Simulation summary

crystal; symmetry; method; enthalpy of formation [eV/atom]
LiMgAgZn; F-43m; r2SCAN; -0.18